Simulation summary

crystal	system	method	remark	result
surface reaction Mo(NH3)Cl3(ads) → MoCl3(ads) + NH3(ads) on Mo/N-terminated β-Mo2N(001)	-	harmonic transition-state theory on r²SCAN+rVV10//rev-vdW-DF2	the same calculation in rev-vdW-DF2 missed its lab check on barriers; the program warned about an electronic state; may include the slab's own magnetism; the barrier may be far too high, as the path may not begin at the reactant's lowest pose	common logarithm of the rate constant of the back reaction in s⁻¹ per site, at 300 °C and unit coverages 9.5
reaction H2* → 2 H* on Ru(0001) precovered with 1.3 PhEt per nm²	1.59 nm² cell, PhEt: ethylbenzene	harmonic transition-state theory on optB88-vdW//rev-vdW-DF2	the same calculation in rev-vdW-DF2 missed its lab check on clean surfaces' barriers	log10 k_f(200 °C) in s⁻¹ 13.0; log10 k_f(300 °C) in s⁻¹ 13.1; log10 k_f(400 °C) in s⁻¹ 13.1; common logarithm of the rate constant of the back reaction in s⁻¹ per site, at 300 °C and unit coverages 8.2; log10(reaction probability per collision from the gas) at 300 °C, site blocking by the layer ignored 0.0